Computed values

α-Al2O3 (R-3c), oxygen interstitial adjacent to substitutional carbon on the aluminum site, charge +1, C1 symmetry, atom: the defect's O, with 1 C and 1 O as neighbours
functional: DFT-r2SCAN
bond angle C-O-O: 112 degrees